{"compound": "Ba2Pt2In", "space_group": "C2/c", "system": "(010) surface, 12.4 Å thick", "method": "r2SCAN", "density of states N(E) averaged over approximately EF ± 0.2 eV [states/eV per atom]": 0.506}
{"compound": "RuCoGa2", "space_group": "Fm-3m", "method": "PBEsol+SOC", "density of states N(E) averaged over approximately EF ± 0.2 eV [states/eV per atom]": 0.467}
{"compound": "AgIn8", "space_group": "I4/mmm", "system": "(100) surface, 4.9 Å thick", "method": "r²SCAN+rVV10", "remark": "doubtful", "density of states N(E) averaged over approximately EF ± 0.2 eV [states/eV per atom]": 0.726}
{"compound": "Mg3IrGa3Ge2", "space_group": "P-62m", "method": "PBEsol", "density of states N(E) averaged over approximately EF ± 0.2 eV [states/eV per atom]": 0.359}
{"compound": "MoVC2", "space_group": "P-3m1", "system": "(10-10) surface, 12.4 Å thick", "method": "HSE06", "density of states N(E) averaged over approximately EF ± 0.2 eV [states/eV per atom]": 0.433}
{"compound": "Ca3Zn2As4", "space_group": "C2/m", "method": "r²SCAN+SOC", "density of states N(E) averaged over approximately EF ± 0.2 eV [states/eV per atom]": 0.102}
{"compound": "Sc5GeS5", "system": "(100)-oriented film, ca. 11 Å thick, in the ordered crystal's own setting", "method": "LDA", "density of states N(E) averaged over approximately EF ± 0.2 eV [states/eV per atom]": 0.344}
{"compound": "VRh", "space_group": "P4/mmm", "system": "(110) surface, 15.3 Å thick", "method": "r2SCAN", "density of states N(E) averaged over approximately EF ± 0.2 eV [states/eV per atom]": 1.020}
{"compound": "RbCuTe3", "space_group": "C2/c", "system": "(001) surface, 15.4 Å film", "method": "optB88-vdW", "density of states N(E) averaged over approximately EF ± 0.2 eV [states/eV per atom]": 0.400}
{"compound": "AgCu9", "space_group": "P4/m", "system": "(101) surface, 12.2 Å thick", "method": "r2SCAN", "remark": "doubtful", "density of states N(E) averaged over approximately EF ± 0.2 eV [states/eV per atom]": 0.284}
{"compound": "BaMg5Pt2", "space_group": "Immm", "system": "(010) surface, 4.1 Å thick", "method": "PBEsol", "remark": "doubtful", "density of states N(E) averaged over approximately EF ± 0.2 eV [states/eV per atom]": 0.542}
{"compound": "BaZn2Sb2", "space_group": "P4/nmm", "system": "(100) surface, 10.1 Å thick", "method": "r²SCAN+SOC", "density of states N(E) averaged over approximately EF ± 0.2 eV [states/eV per atom]": 0.342}